Simulation summary

yttrium(III) fluoride (P63/mmc, #194)
functional: r²SCAN
in-plane (ab) electron effective mass: 3.5 m0
electron effective mass along the c axis: 2.6 m0

Ba2Pt7O18 (P-1, #2)
functional: r²SCAN
cell volume per atom: 12.1 Å^3/atom

Sc2Ti4Al3N3 (C2/c, #15)
functional: r²SCAN
DOS at EF: 0.41 per eV per atom

PtVSe4 (Cm, #8)
functional: r2SCAN+rVV10 shifted to the HSE06 gap
b-axis refractive index at 589 nm: 3.74
index of refraction at 5° to the a-axis for a wavelength of 589 nm: 3.60
index of refraction at 589 nm almost perpendicular to the ab-plane: 4.57